Calculated properties

zinc-blende GaP (space group F-43m), Si on Ga's site next to a vacancy of Ga, charge -1, spin 1/2, about C1 symmetry, nucleus: P with 3 Ga at 2.35 Å, with the most spin | hybrid DFT (HSE06) (remark: the isotropic part lacks core polarization) | isotropic ³¹P hyperfine coupling constant 495 MHz | anisotropic part of the ³¹P hyperfine tensor, (A∥ − a_iso)/2 209 MHz
InP (indium phosphide), vacancy-hydrogen pair (V_In–H_i), charge -1, spin 1/2, about Cs symmetry, nucleus: P with 3 In at 2.51 to 2.53 Å, 4.04 Å from the atom with the most spin, mean of 2 alike | PBEsol on HSE06 geometries (remark: the isotropic part lacks core polarization; in a test radical the isotropic part was over 25% off the all-electron value) | isotropic ³¹P hyperfine coupling constant 60.8 MHz | anisotropic part of the ³¹P hyperfine tensor, (A∥ − a_iso)/2 11.4 MHz
4H-silicon carbide, beryllium-phosphorus pair (Be_Si–P_C), 4H polytype, charge 0, spin 1/2, on the hexagonal site of Si and the quasi-cubic site of C, about C1 symmetry, nucleus: P with 1 Be at 2.12 Å and 3 Si at 2.16 to 2.17 Å, part of the defect and with the most spin | hybrid DFT (HSE06) (remark: the isotropic part lacks core polarization) | isotropic ³¹P hyperfine coupling constant 440 MHz | anisotropic part of the ³¹P hyperfine tensor, (A∥ − a_iso)/2 113 MHz
zinc-blende SiGe (space group F-43m, No. 216), phosphorus-oxygen pair (P_Ge–O_i), an ordered alloy, charge 0, spin 1/2, about Cs symmetry, nucleus: P with 1 O at 1.59 Å and 3 Si at 2.31 to 2.32 Å, part of the defect and with the most spin | DD-PBE0 on HSE06 geometries (remark: this charge is never the stable one; probably depends on the cell's size; sensitive to the k-mesh; the isotropic part lacks core polarization) | isotropic ³¹P hyperfine coupling constant 328 MHz | anisotropic part of the ³¹P hyperfine tensor, (A∥ − a_iso)/2 27.2 MHz